[DFT (PBEsol)] InGa2P3 [Cm], +2.25% uniaxial strain along [100]: unit-cell edge length a = 14.94 Å, length of lattice vector b = 3.917 Å, unit cell dimension c = 9.377 Å, D_calc = 4.368 g/cc, mean nearest-neighbor separation = 2.388 Å, shortest center-to-vertex distance in the Ga coordination polyhedron = 2.346 Å
[DFT (PBE)] Hf3W3Al2C4 [P-3m1, #164]: cell volume per atom = 13.6 A^3/atom
[MACE-MPA-0 (machine-learned potential)] ZnPbSe2 [P4mm]: formation enthalpy = -0.36 eV per atom
[revPBE] GePbCSn [P3m1, #156] (remark: doubtful: it includes the strain energy of another functional's geometry): formation enthalpy = 0.67 eV per atom
[r2SCAN meta-GGA] clinocervantite (SbO2): formation enthalpy = -1.57 eV per atom [measured: Sb2O4 (phase not stated): formation enthalpy = -895 kJ/mol (298 K)]
[GFN1-xTB (tight binding)] GeSi2 [I-4m2], +1% biaxial strain in the (001) plane: elastic strain energy = 1.694 meV per atom, mean biaxial stress (tension positive) = 1.171 GPa
[DFT-LDA] B4Ge [R-3m]: D_calc = 4.142 g/cc, mean nearest-neighbor separation = 1.839 Å, unit-cell edge length a = 6.224 Å, unit cell dimension c = 12.46 Å, average first-shell bond length around the Ge site = 2.173 Å
[DFT (PBE)] As2Sb2S3Te3, sheet: electron affinity = 4.28 eV
[DFT-LDA] ordered MoS0.5Se0.5Te [P3m1, #156], (0001) biaxial strain, ε = +1%: theoretical E_g = 0.19 eV
[DFT (PBE)] Si3CGe2 [P3m1, #156]: electronic density of states near the Fermi level (within about 0.2 eV) = 0.129 states/eV per atom
[DFT (PBEsol)] ordered TiTa0.5Nb0.5N2 [P2/m, #10], under 4 GPa: electronic density of states near the Fermi level (within about 0.2 eV) = 0.432 states/eV per atom
[PBE+D3] ordered GaTe0.25Se0.5S0.25 [R3m, #160], (0001) biaxial strain, ε = +1.2%: electron effective mass = 0.10 m0
[DFT-LDA] Ba2BiVO6 [P4/mmm, #123]: net magnetic moment μ = 0.00 μB per atom
[SCAN] La3Y3TaNbO14 [P1, #1], (001) biaxial strain, ε = -0.8%: theoretical smallest valence-to-conduction band gap at the same k-point = 3.675 eV
[DFT (PBEsol)] Cu3PAs [P-6m2]: electronic density of states near the Fermi level (within about 0.2 eV) = 0.752 states/eV per atom
[MACE-MPA-0 (machine-learned potential)] ZrSnSe4 [Imma, #74] (remark: without LO-TO splitting): top zone-centre optical mode = 193 cm-1